DFT results

1. Co2VO4 (P41, tetragonal): r2SCAN+U density ρ 5.23 g/cm^3, formation energy with respect to competing phases -13 meV/atom
2. NaGaTe2 (Pmc21, orthorhombic): r2SCAN density ρ 4.16 g/cm^3, formation energy with respect to competing phases 44 meV/atom, cohesive energy Ec 2.80 eV atom⁻¹
3. GeRuO4 (Cmmm, orthorhombic), temperature: 300: Boltzmann equation in r2SCAN (remark: without scattering by spins) orientationally averaged κ_lat at 300 K from r2SCAN 47.0 W/(m K), worst-direction phonon thermal conductivity kph at 300 K (Boltzmann transport, r2SCAN) 38.07 W/(m K), lattice thermal conductivity anisotropy ratio κ_max/κ_min at 300 K (BTE, r2SCAN) 1.67
4. HfNbONS2 (P21, monoclinic): G₀W₀@r2SCAN (with r2SCAN's spin-orbit coupling added) calculated minimum direct band gap (G0W0+SOC) 2.59 eV, calculated energy difference between the lowest direct and fundamental quasiparticle gaps (G₀W₀ including spin–orbit coupling) 0.18 eV
5. MnGa2Sn (P21/c, monoclinic): r2SCAN enthalpy of formation 0.01 eV atom⁻¹
6. Li12Mg3Si4 (I-43d, cubic): r2SCAN net magnetic moment μ 0.00 Bohr magnetons per atom
7. InPaO3 (Pm-3m, cubic), (100) face: r2SCAN (remark: may be polar) surface energy σ 0.91 J/m2
8. CsRbHfWB2O9 (C2): HSE06 calculated smallest direct band-gap energy Eg,dir 5.73 eV
9. AuInGa (R-3m, rhombohedral): r2SCAN density ρ 9.89 g/cm^3, formation energy with respect to competing phases 23 meV/atom, cohesive energy Ec 3.13 eV atom⁻¹, Fermi-level density of states 0.32 per eV per atom
10. orthorhombic tin monoselenide (Pnma, orthorhombic), temperature: 300: Boltzmann equation in r2SCAN+rVV10 average lattice thermal conductivity at 300 K from the Boltzmann transport equation with r2SCAN 1.83 W/(m K), worst-direction phonon thermal conductivity kph at 300 K (Boltzmann transport, r2SCAN) 1.05 W/(m K), lattice thermal conductivity anisotropy ratio κ_max/κ_min at 300 K (BTE, r2SCAN) 2.56, average relative linewidth ⟨Γ/ω⟩ at 300 K from the r2SCAN phonon Boltzmann equation 1.80 %, fraction of the phonon thermal conductivity carried by interband tunneling at 300 K (r2SCAN BTE) 5.00 %; vs experimental value: thermal conductivity 0.02 W/(cm K) (orthorhombic distorted rock salt, 300 K)
11. CuZn2Ga (Pmm2, orthorhombic): r2SCAN+rVV10 a-axis plasma frequency 7.48 eV, ħω_p,b 9.22 eV, c-axis plasma energy ħω_p 6.94 eV, plasma frequency maximized over polarization directions 9.22 eV
12. yttrium borate (C2/c, monoclinic), temperature: 300, grain: 20: Boltzmann equation in PET-MAD, on a structure that the potential relaxed and DFT didn't off-diagonal share of the lattice thermal conductivity at 300 K in an MLIP-based BTE calculation 6.70 %, four-phonon scattering fraction for heat-carrying phonons at 300 K (BTE, MLIP) 3.1 %, Λ50 at 300 K (phonon BTE, MLIP) 51.4 nm, κph(300 K) along a from Boltzmann transport with a machine-learned force field 5.80 W/(m K), κ_lat along the b axis at 300 K from the phonon Boltzmann equation with a machine-learned potential 6.10 W/(m K), phonon thermal conductivity along the c axis at 300 K from the BTE with an ML potential 7.06 W/(m K)
13. Ni2FeF6 (Pbcn, orthorhombic): r2SCAN+U density ρ 4.67 g/cm^3, formation energy with respect to competing phases 15 meV/atom
14. CoNi3Si8 (I4/mmm, tetragonal), spin-orbit: if heavy: r2SCAN r2SCAN square-wire resistivity ρ (w = 8 nm, T = 300 K, any SOC correction included) 25.6 μΩ·cm
15. Ba3GaN3 (P63/m, hexagonal): r2SCAN, at 300 K with vibrations phonon-corrected volume V at 300 K from the r2SCAN meta-GGA 23.19 Å^3/atom
16. Cu3Au3Nb2Te8 (R3m, rhombohedral): r2SCAN volume 28.7 Å^3/atom
17. TlGaTe2 (I4/mcm), temperature: 600, bands: hse06, carriers: electrons, doping: 19: phonons at Γ and the response to a field (r2SCAN) static permittivity entered in the AMSET transport calculation 34.8, effective polar phonon energy 8 meV
18. KRuO3 (Pm-3m): r2SCAN enthalpy of formation -1.36 eV atom⁻¹
19. PtGa (Pnma): r2SCAN room-temperature resistivity 9.0 μΩ·cm
20. B2OS2 (R3m, rhombohedral): rev-vdW-DF2 net magnetic moment μ 0.00 Bohr magnetons per atom
21. TlBiS4 (Pcca), temperature: 900, bands: hse06, carriers: electrons, doping: 19: phonons at Γ and the response to a field (r2SCAN+rVV10) static permittivity entered in the AMSET transport calculation 39.6, effective polar phonon energy 20 meV
22. silica (Fdd2, orthorhombic): r2SCAN elastic shear modulus 66 GPa, modulus of elasticity 166 GPa; vs experimental value: SiO2 (amorphous): Young's modulus 75 GPa (298 K); SiO2 (amorphous, fused quartz): shear modulus 31 GPa (293 K)
23. Tm3Au3Sb4 (I-43d, cubic): r2SCAN, at 300 K with vibrations phonon-corrected volume V at 300 K from the r2SCAN meta-GGA 23.88 Å^3/atom
24. ordered Hg0.5Zn0.5S (I-42d, tetragonal): r2SCANh (remark: without LO-TO splitting) ω_max(Γ) 319 cm^-1